- A15 PdTi3: HSE density of states within about 0.4 eV of the Fermi level 0.878 states/eV per atom
- In2Rb2As2O (No. 12): LDA (remark: doubtful: it includes the strain energy of another functional's geometry) formation energy -0.81 eV/atom
- AuPd2RhMg4 (No. 166): MS-B86bl density of states within about 0.2 eV of the Fermi level 0.411 states/eV per atom
- Ag3KClF5 (No. 6): r²SCAN formation energy -1.50 eV/atom
- Ni4TiZrSi12 (No. 12): TPSS density of states within about 0.4 eV of the Fermi level 0.424 states/eV per atom
- Cu2Te2O5Cl2 (No. 81), Cl-site S (S_Cl), x_S = 25%: PBEsol+DMFT (remark: not the ground state) largest lasting moment of a d shell in the paramagnet 0.842 μB, largest instantaneous moment of a d shell 0.931 μB
- MgScZn3 (P21/m): HSE density of states within about 0.4 eV of the Fermi level 0.380 states/eV per atom
- LaC8 (P6/mmm), (10-11) surface, 6.3 Å film: HISS+SOC (remark: doubtful: it includes the strain energy of another functional's geometry) surface energy 1.49 J/m2
- InTlSe(100) slab (No. 12), 10.8 Å thick layer: GGA-PBEsol work function 3.62 eV
- InAlTe3 (R3m), sheet, 2 layers: HSE06+D3(BJ) (remark: doubtful) work function 5.52 eV
- rock salt gallium nitride, Ga-site vanadium, sublattice concentration 1/16: HSE (remark: doubtful) calculated widest gap near the Fermi level 1.035 eV [expt.: undoped GaN (P63mc): band gap 3.4 eV (bulk)]
- V2Sc2Ge2N (No. 139), neutral Sc monovacancy (v_Sc), 35-atom simulation cell, with respect to the elemental phases: GGA-PBEsol formation energy 3.22 eV